First-principles data

wurtzite AlN with Sc on 50% of the cation sites, (0001) film at +1% biaxial strain, one quasi-random Al24Sc24N48 cell, lowest unconstrained path found for polarization reversal in 48 formula units
functional: r2SCAN+rVV10
volume per cation site (at the transition state): 23.37 Å³
c/a ratio (at the transition state): 1.351
computed band gap (at the transition state): 1.76 eV

wurtzite GaN with Y on 41.7% of the cation sites, stress-free, one quasi-random Ga28Y20N48 cell, lowest unconstrained path found for polarization reversal in 48 formula units
functional: r2SCAN+rVV10
volume per cation site (at the transition state): 27.97 Å³
c/a ratio (at the transition state): 1.523
computed band gap (at the transition state): 1.96 eV

wurtzite AlN with 16.7% In on the cation sublattice, (0001) film at +2% biaxial strain, one quasi-random Al40In8N48 cell, uniform polarization reversal through the layered hexagonal structure
functional: r2SCAN+rVV10
volume per cation site (at the transition state): 20.49 Å³
c/a ratio (at the transition state): 1.397
computed band gap (at the transition state): 2.82 eV

wurtzite AlN with Sc on 12.5% of the cation sites, stress-free, one quasi-random Al42Sc6N48 cell, uniform polarization reversal through the layered hexagonal structure
functional: r2SCAN+rVV10
volume per cation site (at the transition state): 20.50 Å³
c/a ratio (at the transition state): 1.302
computed band gap (at the transition state): 2.98 eV

wurtzite AlN with La on 8.33% of the cation sites, (0001) film at -1% biaxial strain, one quasi-random Al44La4N48 cell, uniform polarization reversal through the layered hexagonal structure
functional: r2SCAN+rVV10
volume per cation site (at the transition state): 21.28 Å³
c/a ratio (at the transition state): 1.576
computed band gap (at the transition state): 3.15 eV

polar orthorhombic (Pca21) Hf0.5Zr0.5O2 with Ce on 6.25% of the cation sites, clamped to the polar phase's (111) plane at +3% biaxial strain, in its own lowest orientation, one quasi-random Hf15Zr15Ce2O64 cell
functional: r2SCAN+rVV10
volume per cation site: 35.19 Å³
mean in-plane stress (positive if tensile): 8.8 GPa

wurtzite AlN with Gd on 8.33% of the cation sites, (0001) film at 0% biaxial strain, one quasi-random Al44Gd4N48 cell, uniform polarization reversal through the layered hexagonal structure
functional: r2SCAN+rVV10
remark: 4f levels left out
volume per cation site (at the transition state): 19.83 Å³
c/a ratio (at the transition state): 1.439
computed band gap (at the transition state): 2.90 eV

yttrium and tantalum co-doped HfO$_{2}$, monoclinic P21/c polymorph, 6.25% and 6.25% of cation sites respectively, clamped to the polar phase's (001) plane at +2% biaxial strain, in its own lowest orientation, one quasi-random Hf28Y2Ta2O64 cell
functional: r2SCAN+rVV10
volume per cation site: 34.64 Å³
mean in-plane stress (positive if tensile): -0.1 GPa